First-principles data

Crystal	Symmetry	System	experiment	Method	Remark	Result
(10-10)-oriented Cu2InAlO4 surface	P-3m1	t_film = 10.6 Å	-	PBEsol	-	nearest-neighbor distance averaged over all atoms 1.878 Å; slab thickness between the outermost nuclei 10.43 Å; shortest interatomic distance 1.824 Å
Ge3C	P63mc	(10-10) surface, 15.6 Å film	-	r²SCAN+rVV10	doubtful: it includes the strain energy of another functional's geometry	surface energy per unit area 0.5 J/m²
Y2TaNbO8	P2	-	-	PBE	-	mean atomic volume 12 A^3/atom
Cu3Au-type PtNi3	-	-	-	WC	-	near-Fermi-level density of states (DOS, window half-width ≈ 0.2 eV) 1.634 states/eV per atom; near-E_F spin polarization -67.23 %; largest on-site spin moment 0.702 μ_B
(110)-oriented D1a MoNi4 surface	-	t_film = 8.1 Å	-	PET-OMat-S (machine-learned potential)	-	surface energy per unit area 2.6 J/m²
(11-20)-oriented α-Hf surface	-	t_film = 4.8 Å	-	PBE	-	near-Fermi-level density of states (DOS, window half-width ≈ 0.2 eV) 1.075 states/eV per atom
(111)-oriented fcc Ba surface	-	t_film = 3.6 Å	Ba (bcc, Im-3m): work function = 2.5 eV (photoelectric)	MS2	doubtful	work function φ 2.2 eV
(100)-oriented NiCu2 surface	C2/m	t_film = 15.2 Å	-	LDA	-	work function φ 4.4 eV